DFT results

Calculations on Sn2AsBr (Pmn21, orthorhombic) (+2% biaxial strain in the (010) plane, other dimensions held) with DFT-LDA (remark: doubtful) yield an average electron effective mass of 0.23 m₀.

With PBE+D3(BJ), we obtain for SbVSe4 (P-6m2, hexagonal) (-2% biaxial strain in the (0001) plane) an out-of-plane strain ε⊥ for the (0001) orientation of 1.220 %.

With DFT-LDA, we obtain for InGa4AlN6 (Cm, monoclinic) an a-axis lattice constant of 11.81 Å, a cell parameter along the b axis of 3.195 Å, a lattice constant c of 7.629 Å, a volumetric mass density of 6.036 g/cm3, a nearest-neighbor distance averaged over all atoms of 1.927 Å and a cell angle beta (conventional cell) of 105.3 deg.

Calculations on SrZrZn4Sb4 (P2/m) (+3% biaxial strain in the (001) plane) with DFT (PBE) yield a mean density of states in a window of roughly ±0.2 eV centred on EF of 0.517 states/eV per atom.